Calculated properties

At the r²SCAN level, a (11-22)-oriented surface of YMnCo3B (space group P6/mmm) shows a *COOH adsorption energy ΔE from r2SCAN of -2.35 eV, a *HCOO adsorption energy ΔE from r2SCAN of -3.44 eV and a ΔEad(COOH) − ΔEad(HCOO) from DFT with r²SCAN of 1.097 eV.

At the r2SCAN+rVV10 level, K2SrSnTe4 (space group I-42m) shows a formation enthalpy of -1.11 eV per atom.